Simulation summary

| Formula | Theory | Remark | Result |
|---|---|---|---|
| a-La$_{0.7}$Zr$_{0.3}$O$_{1.65}$ | DFT (r2SCAN) | a learned potential made the glass | static dielectric constant 26.7 |
| a-S-Ge-Si (20 at.% Ge and 20 at.% Si, balance S) | r2SCAN+D3 | a learned potential made the glass | calculated bandgap without tail states 2.65 eV |